Q: What does HSE03 give for the neutral Cu self-interstitial in trigonal ZrCuSn [P31m] (27-atom supercell)?
A: The density of states within about 0.4 eV of the Fermi energy is 0.409 states/eV per atom.

Task: estimate the DFT-HSE06 result for the tetragonal Zr2Ti2CrN5(110) surface [I4/mmm] (6.6-Å-thick slab).
Answer: density of states within about 0.2 eV of the Fermi energy 0.194 states/eV per atom, spin polarisation in the vicinity of the Fermi level -6.77 % and maximum atom-resolved spin moment 3.264 μB

Q: What does DFT-HSE06 give for a neutral Rh-on-Mg antisite defect in orthorhombic CaMg2Rh [Cmcm] (32-atom simulation cell, with respect to the elemental phases) (remark: doubtful: it includes the strain energy of another functional's geometry)?
A: The formation enthalpy is 0.65 eV.

Q: What does DFT-r2SCAN give for the (100) surface of WCo3 [Pmmn] (8.1 Å film)?
A: The density of states within about 0.2 eV of the Fermi energy is 0.663 states/eV per atom, the spin polarisation in the vicinity of the Fermi level is -18.07 % and the maximum atom-resolved spin moment is 1.479 μB.

Q: What does OFR2 give for Ba substituting for La (next to 10 Mg and 3 Pd) in orthorhombic Mg4La2PtPd [Amm2] (sublattice concentration 1/6)?
A: The density of states within about 0.4 eV of the Fermi energy is 0.580 states/eV per atom.

Task: estimate the DFT-HSE06 result for cubic MnTiF6 (manganese fluorotitanate) [Fm-3m].
Answer: maximum atom-resolved spin moment 4.475 μB

Task: estimate the vdW-DF2 result for the monoclinic BaLaAgS3(010) surface [P21/m] (6.4-Å-thick slab).
Answer: ionization potential (IP) 4.66 eV

Q: What does DFT-PBEsol give for monoclinic Mg4Ag5AuInHg [P2/m]?
A: The density of states within about 0.4 eV of the Fermi energy is 0.240 states/eV per atom, the ω_max(Γ) of the simulation cell is 242.8 cm^-1 and the alloy formation enthalpy from the P2/m parent compounds Mg4Ag6InHg and Mg4Au6InHg is -1.747 meV/atom.

Q: What does rev-vdW-DF2 give for the cubic Co3Ni(111) surface [Pm-3m] (6.0-Å-thick slab) (remark: doubtful)?
A: The density of states within about 0.2 eV of the Fermi energy is 1.331 states/eV per atom and the spin polarisation in the vicinity of the Fermi level is -63.84 %.

Task: estimate the DFT-HSE06 result for the trigonal Pb5SnS4Se2(10-10) surface [P-3m1] (3.6-Å-thick slab).
Answer: calculated band gap E_g 0.97 eV

Q: What does MGGAC give for a (010) film of Ga2PSb (approximately 7 Å in thickness, {11-20}-oriented in the parent hexagonal frame, aluminum in place of the outermost gallium) (remark: doubtful)?
A: The density of states within about 0.2 eV of the Fermi energy is 0.431 states/eV per atom.

Task: estimate the r2SCAN+D3(BJ) result for a sheet of monoclinic W2SeTe3 [Pm] (2L).
Answer: density of states within about 0.2 eV of the Fermi energy 0.163 states/eV per atom

Q: What does vdW-DF-cx give for the tetragonal YSc2N3(001) surface [P4/nmm] (13.8-Å-thick slab) (remark: doubtful: the gap is so narrow that the bands may be crossed or inverted)?
A: The calculated direct gap E_g,dir is 0.035 eV.

Task: estimate the DFT-HSE06 result for C substituting for N (next to 5 Sc and 1 Y) in YScN2 [C2/m] (1 in 16).
Answer: calculated maximum gap around the Fermi energy 0.618 eV and calculated highest occupied to lowest unoccupied eigenvalue gap 0.000 eV

Q: What does DFT-HSE06 give for the rhombohedral CdHg2Zn2Se5(11-20) surface [R3m] (4.2-Å-thick slab)?
A: The ionization potential (IP) is 6.16 eV.

Q: What does DFT-PBEsol give for tetragonal SnGeC4Si2 [I-4]?
A: The single-crystal elastic constant C44 is 188.5 GPa, the alloy formation enthalpy from the I-4 parent compounds SnGe5Si2 and SnC5Si2 is -210.9 meV/atom, the Poisson's ratio (Voigt–Reuss–Hill average) is 0.196, the empirically predicted hardness H_V is 21.89 GPa, the isotropic aggregate V_P is 8.652 km/s and the polycrystalline shear wave velocity is 5.321 km/s.

Task: estimate the HSE06+D3 result for S substituting for Se (site 2 of 5) in HfSn4Se10 [P-3m1] (10% S).
Answer: lattice parameter a 3.784 angstrom, c lattice constant 31.65 angstrom, mean dopant–neighbour distance over the 3 closest atoms 2.558 angstrom and ΔV_atom/V_atom -0.981 %

Task: estimate the DFT-r2SCAN result for the monoclinic LaRhGe(110) surface [C2/m] (8.2-Å-thick slab).
Answer: WF 4.03 eV

Q: What does PET-OMat-S (machine-learned potential) give for CoSiGe [F-43m]?
A: The cell volume per atom is 14.0 A^3/atom.

Q: What does DFT-r2SCAN give for tetragonal Ga2Al2AsSb3 [P-4m2]?
A: The lattice parameter a is 4.276 angstrom and the c lattice constant is 12.07 angstrom.

Q: What does DFT-r2SCAN give for Ba substituting for Cs in tetragonal CsAgCl3 [I4/mmm] (sublattice concentration 1/6)?
A: The density of states within about 0.4 eV of the Fermi energy is 0.255 states/eV per atom.

Q: What does HISS give for a (001)-oriented surface of orthorhombic Sc2Te3 (scandium sesquitelluride) [Fddd] (12.2-Å-thick slab)?
A: The conduction band minimum below the vacuum level is 4.00 eV.

Q: What does PET-MAD-S 1.6 (machine-learned potential) give for the trigonal CdZn3S2Te2(11-20) surface [P3m1] (8.3-Å-thick slab)?
A: The surface energy per unit area is 0.29 J m-2.

Task: estimate the r2SCAN+rVV10 result for a neutral Ru-site vacancy (14-fold site) in tetragonal VRu3Si2 [P4/mmm] (24-atom supercell).
Answer: density of states within about 0.4 eV of the Fermi energy 0.416 states/eV per atom, spin polarisation in the vicinity of the Fermi level 29.49 %, total spin moment m_s of the cell 3.376 μB and maximum atom-resolved spin moment 0.913 μB

Task: estimate the DFT-r2SCAN result for orthorhombic In3GaP3Sb [Amm2].
Answer: calculated direct gap E_g,dir 0.540 eV

Task: estimate the BEEF-vdW result for a neutral Sr-site vacancy (site 2 of 2) in rhombohedral Sr4AuN2I [R-3m] (32-atom simulation cell, with respect to the elemental phases) (remark: doubtful: it includes the strain energy of another functional's geometry).
Answer: formation enthalpy 3.85 eV

Q: What does r2SCAN+SOC give for the monoclinic V2W5(001) surface [C2/m] (20.6-Å-thick slab)?
A: The WF is 3.95 eV.

Q: What does DFT-HSE06 give for the tetragonal ZrIr2In(100) surface [I4/mmm] (8.6-Å-thick slab)?
A: The WF is 4.10 eV.

Q: What does DFT-HSE06 give for the orthorhombic ScPd(001) surface [Cmcm] (8.9-Å-thick slab)?
A: The density of states within about 0.2 eV of the Fermi energy is 0.624 states/eV per atom.

Q: What does PET-MAD-S 1.6 (machine-learned potential) give for the (001) surface of α-cristobalite SiO2 [P41212] (8.8 Å film)?
A: The surface energy per unit area is 2.17 J m-2.
In experiments on SiO2 (amorphous), the mean surface energy is 0.26 J/m² (296 K, total surface energy (enthalpy), heat of solution).

Task: estimate the GAM result for the hexagonal Ni5Cu(11-20) surface [P-6m2] (7.4-Å-thick slab) (remark: doubtful: it includes the strain energy of another functional's geometry).
Answer: surface energy per unit area 2.21 J m-2

Q: What does DFT-r2SCAN give for a neutral Ag-site vacancy in cubic AgCuAl6 [Fm-3m] (32-atom supercell) (remark: doubtful)?
A: The density of states within about 0.4 eV of the Fermi energy is 0.363 states/eV per atom.